Computed values

According to PBEsol, Na2LiCa6N3Se3 (space group C2/m) has a me* of 0.44 mₑ.
According to r2SCAN, MgPb3S4 (space group R-3m) has a me* of 0.29 mₑ.
At the HLE16 level, HfZrPdS6 (space group P1) (-2% biaxial strain in the (010) plane) (remark: doubtful) shows a me* of 0.88 mₑ.
At the r²SCAN+D3(BJ)-ATM level, Li10Zn4O9 (space group P4_2/nmc) (biaxially strained by +1.5% in the (001) plane, cell otherwise fixed) shows a me* of 0.52 mₑ.